DFT results

monoclinic LaPO4(031) by DFT (r2SCAN) (remark: perhaps lowered by a distortion) => surface energy per unit area 0.74 J/m²